{"compound": "Mn4MoV3", "space_group": "Pmmm", "method": "r²SCAN", "vanadium 3d density of states at the Fermi energy per eV per vanadium atom": 0.71, "molybdenum 4d density of states at the Fermi energy per eV per molybdenum atom": 1.06, "manganese 3d density of states at the Fermi energy per eV per manganese atom": 0.39}
{"compound": "NiZnBi2O6", "space_group": "P21/c", "method": "r²SCAN+U", "bismuth 6s density of states at the Fermi energy per eV per bismuth atom": 0.084, "bismuth 6p density of states at the Fermi energy per eV per bismuth atom": 0.012, "zinc 3d density of states at the Fermi energy per eV per zinc atom": 0.008, "nickel 3d density of states at the Fermi energy per eV per nickel atom": 0.031, "oxygen 2p density of states at the Fermi energy per eV per oxygen atom": 0.090}
{"compound": "In3Ba9N2", "space_group": "P63/mmc", "method": "r²SCAN", "barium 5d density of states at the Fermi energy per eV per barium atom": 0.44, "indium 5s density of states at the Fermi energy per eV per indium atom": 0.013, "indium 5p density of states at the Fermi energy per eV per indium atom": 1.31, "nitrogen 2p density of states at the Fermi energy per eV per nitrogen atom": 0.11}
{"compound": "ZnPd3La2Ge4", "space_group": "P-4m2", "method": "r²SCAN", "lanthanum 5d density of states at the Fermi energy per eV per lanthanum atom": 0.47, "lanthanum 4f density of states at the Fermi energy per eV per lanthanum atom": 0.092, "palladium 4d density of states at the Fermi energy per eV per palladium atom": 0.22, "zinc 3d density of states at the Fermi energy per eV per zinc atom": 0.011, "germanium 4s density of states at the Fermi energy per eV per germanium atom": 0.048, "germanium 4p density of states at the Fermi energy per eV per germanium atom": 0.35}
{"compound": "PtBa2Ge", "space_group": "Amm2", "method": "r²SCAN", "barium 5d density of states at the Fermi energy per eV per barium atom": 0.41, "platinum 5d density of states at the Fermi energy per eV per platinum atom": 0.20, "germanium 4s density of states at the Fermi energy per eV per germanium atom": 0.006, "germanium 4p density of states at the Fermi energy per eV per germanium atom": 0.40}
{"compound": "HoCoSi", "space_group": "Pnma", "method": "r²SCAN", "holmium 5d density of states at the Fermi energy per eV per holmium atom": 0.60, "cobalt 3d density of states at the Fermi energy per eV per cobalt atom": 0.83, "silicon 3p density of states at the Fermi energy per eV per silicon atom": 0.39}
{"compound": "Mg3Ca4", "space_group": "R-3", "method": "r²SCAN", "calcium 3d density of states at the Fermi energy per eV per calcium atom": 0.92}
{"compound": "InTi6Sb", "space_group": "Pm-3", "method": "r²SCAN", "titanium 3d density of states at the Fermi energy per eV per titanium atom": 0.78, "indium 5s density of states at the Fermi energy per eV per indium atom": 0.014, "indium 5p density of states at the Fermi energy per eV per indium atom": 0.15, "antimony 5s density of states at the Fermi energy per eV per antimony atom": 0.007, "antimony 5p density of states at the Fermi energy per eV per antimony atom": 0.074}
{"compound": "PdMn2Sc3Ge3", "space_group": "Amm2", "method": "r²SCAN", "scandium 3d density of states at the Fermi energy per eV per scandium atom": 0.51, "manganese 3d density of states at the Fermi energy per eV per manganese atom": 0.53, "palladium 4d density of states at the Fermi energy per eV per palladium atom": 0.11, "germanium 4s density of states at the Fermi energy per eV per germanium atom": 0.006, "germanium 4p density of states at the Fermi energy per eV per germanium atom": 0.094}
{"compound": "Rh4Fe3V", "space_group": "Pmma", "method": "r²SCAN", "vanadium 3d density of states at the Fermi energy per eV per vanadium atom": 1.44, "iron 3d density of states at the Fermi energy per eV per iron atom": 0.92, "rhodium 4d density of states at the Fermi energy per eV per rhodium atom": 0.38}
{"compound": "Ag2CoLa6", "space_group": "P21/c", "method": "r²SCAN", "lanthanum 5d density of states at the Fermi energy per eV per lanthanum atom": 1.03, "lanthanum 4f density of states at the Fermi energy per eV per lanthanum atom": 0.097, "cobalt 3d density of states at the Fermi energy per eV per cobalt atom": 0.31, "silver 4d density of states at the Fermi energy per eV per silver atom": 0.045}
{"compound": "Pd2La4N", "space_group": "C2/m", "method": "r²SCAN", "lanthanum 5d density of states at the Fermi energy per eV per lanthanum atom": 0.82, "lanthanum 4f density of states at the Fermi energy per eV per lanthanum atom": 0.075, "palladium 4d density of states at the Fermi energy per eV per palladium atom": 0.13, "nitrogen 2p density of states at the Fermi energy per eV per nitrogen atom": 0.12}
{"compound": "La6As2SeS3", "space_group": "C2/m", "method": "r²SCAN+rVV10", "lanthanum 5d density of states at the Fermi energy per eV per lanthanum atom": 0.59, "lanthanum 4f density of states at the Fermi energy per eV per lanthanum atom": 0.13, "arsenic 4s density of states at the Fermi energy per eV per arsenic atom": 0.001, "arsenic 4p density of states at the Fermi energy per eV per arsenic atom": 0.088, "selenium 4p density of states at the Fermi energy per eV per selenium atom": 0.054, "sulfur 3p density of states at the Fermi energy per eV per sulfur atom": 0.047}
{"compound": "Al2Pd8Mg", "space_group": "Immm", "method": "r²SCAN", "palladium 4d density of states at the Fermi energy per eV per palladium atom": 0.24, "aluminum 3p density of states at the Fermi energy per eV per aluminum atom": 0.30}
{"compound": "TiCuGe", "space_group": "Pnma", "method": "r²SCAN", "titanium 3d density of states at the Fermi energy per eV per titanium atom": 1.40, "copper 3d density of states at the Fermi energy per eV per copper atom": 0.13, "germanium 4s density of states at the Fermi energy per eV per germanium atom": 0.007, "germanium 4p density of states at the Fermi energy per eV per germanium atom": 0.11}
{"compound": "Au3CuPd8", "space_group": "P1", "method": "r²SCAN", "palladium 4d density of states at the Fermi energy per eV per palladium atom": 1.34, "copper 3d density of states at the Fermi energy per eV per copper atom": 0.30, "gold 5d density of states at the Fermi energy per eV per gold atom": 0.31}
{"compound": "Al3Ag6Ca2", "space_group": "R-3c", "method": "r²SCAN", "calcium 3d density of states at the Fermi energy per eV per calcium atom": 0.40, "silver 4d density of states at the Fermi energy per eV per silver atom": 0.045, "aluminum 3p density of states at the Fermi energy per eV per aluminum atom": 0.61}
{"compound": "Mn2EuAs2", "space_group": "P-3m1", "method": "r²SCAN", "europium 5d density of states at the Fermi energy per eV per europium atom": 0.14, "europium 4f density of states at the Fermi energy per eV per europium atom": 0.34, "manganese 3d density of states at the Fermi energy per eV per manganese atom": 0.10, "arsenic 4s density of states at the Fermi energy per eV per arsenic atom": 0.001, "arsenic 4p density of states at the Fermi energy per eV per arsenic atom": 0.033}
{"compound": "Sn2AgSr3", "space_group": "Pnma", "method": "r²SCAN", "strontium 4d density of states at the Fermi energy per eV per strontium atom": 0.44, "silver 4d density of states at the Fermi energy per eV per silver atom": 0.11, "tin 5s density of states at the Fermi energy per eV per tin atom": 0.011, "tin 5p density of states at the Fermi energy per eV per tin atom": 1.44}
{"compound": "Ir2MgPa2", "space_group": "P4/mbm", "method": "r²SCAN", "protactinium 6d density of states at the Fermi energy per eV per protactinium atom": 0.80, "protactinium 5f density of states at the Fermi energy per eV per protactinium atom": 1.25, "iridium 5d density of states at the Fermi energy per eV per iridium atom": 0.14}
{"compound": "AuCo2Hf", "space_group": "P4/mmm", "method": "r²SCAN", "hafnium 5d density of states at the Fermi energy per eV per hafnium atom": 0.071, "cobalt 3d density of states at the Fermi energy per eV per cobalt atom": 0.43, "gold 5d density of states at the Fermi energy per eV per gold atom": 0.048}
{"compound": "ScTi3Ni4", "space_group": "R-3m", "method": "r²SCAN", "scandium 3d density of states at the Fermi energy per eV per scandium atom": 0.58, "titanium 3d density of states at the Fermi energy per eV per titanium atom": 0.89, "nickel 3d density of states at the Fermi energy per eV per nickel atom": 0.38}
{"compound": "Rh6FeCr", "space_group": "P4/mmm", "method": "r²SCAN", "chromium 3d density of states at the Fermi energy per eV per chromium atom": 0.88, "iron 3d density of states at the Fermi energy per eV per iron atom": 0.54, "rhodium 4d density of states at the Fermi energy per eV per rhodium atom": 0.74}
{"compound": "Pt5Sc4Ca", "space_group": "P4/mmm", "method": "r²SCAN", "calcium 3d density of states at the Fermi energy per eV per calcium atom": 0.38, "scandium 3d density of states at the Fermi energy per eV per scandium atom": 0.49, "platinum 5d density of states at the Fermi energy per eV per platinum atom": 0.18}
{"compound": "Ga3RhCa2", "space_group": "R-3m", "method": "r²SCAN", "calcium 3d density of states at the Fermi energy per eV per calcium atom": 0.28, "rhodium 4d density of states at the Fermi energy per eV per rhodium atom": 0.51, "gallium 4s density of states at the Fermi energy per eV per gallium atom": 0.039, "gallium 4p density of states at the Fermi energy per eV per gallium atom": 0.35}
{"compound": "NbHf2N3", "space_group": "C2/m", "method": "r²SCAN", "hafnium 5d density of states at the Fermi energy per eV per hafnium atom": 0.35, "niobium 4d density of states at the Fermi energy per eV per niobium atom": 0.83, "nitrogen 2p density of states at the Fermi energy per eV per nitrogen atom": 0.11}
{"compound": "Hf6CrAs2", "space_group": "P-62m", "method": "r²SCAN", "hafnium 5d density of states at the Fermi energy per eV per hafnium atom": 0.59, "chromium 3d density of states at the Fermi energy per eV per chromium atom": 0.78, "arsenic 4s density of states at the Fermi energy per eV per arsenic atom": 0.006, "arsenic 4p density of states at the Fermi energy per eV per arsenic atom": 0.057}
{"compound": "Pt3Pd12Mn", "space_group": "P4/mmm", "method": "r²SCAN", "manganese 3d density of states at the Fermi energy per eV per manganese atom": 0.14, "palladium 4d density of states at the Fermi energy per eV per palladium atom": 1.26, "platinum 5d density of states at the Fermi energy per eV per platinum atom": 1.62}
{"compound": "Nb2VMo3", "space_group": "P4/mmm", "method": "r²SCAN", "niobium 4d density of states at the Fermi energy per eV per niobium atom": 0.39, "vanadium 3d density of states at the Fermi energy per eV per vanadium atom": 0.63, "molybdenum 4d density of states at the Fermi energy per eV per molybdenum atom": 0.52}
{"compound": "GaMg14Si", "space_group": "P-6m2", "method": "r²SCAN", "gallium 4s density of states at the Fermi energy per eV per gallium atom": 0.073, "gallium 4p density of states at the Fermi energy per eV per gallium atom": 0.56, "silicon 3p density of states at the Fermi energy per eV per silicon atom": 0.66}
{"compound": "Ni3MgSi6", "space_group": "R-3m", "method": "r²SCAN", "nickel 3d density of states at the Fermi energy per eV per nickel atom": 0.15, "silicon 3p density of states at the Fermi energy per eV per silicon atom": 0.20}
{"compound": "NbRh6Ga5", "space_group": "Immm", "method": "r²SCAN", "niobium 4d density of states at the Fermi energy per eV per niobium atom": 0.66, "rhodium 4d density of states at the Fermi energy per eV per rhodium atom": 0.37, "gallium 4s density of states at the Fermi energy per eV per gallium atom": 0.029, "gallium 4p density of states at the Fermi energy per eV per gallium atom": 0.16}